Calculated properties

## B2 MgY (Pm-3m)
r²SCAN results
resistivity at 300 K: 32 μΩ cm

## Ni2Ga3 (P-3m1), (0001) in-plane biaxial strain of +1%
PBEsol results
resistivity at 300 K: 8 μΩ cm

## CaF2-type cobalt disilicide, ε_[110] = +2%, uniaxial
PBEsol results
resistivity at 300 K: 10 μΩ cm
experiment: unstrained CoSi2 (fluorite, Fm-3m): resistivity = 15 μΩ cm (298 K, approximate)

## α-calcium metal
PBEsol results
resistivity at 300 K: 10 μΩ cm
experiment: resistivity = 3.45 μΩ cm (298 K)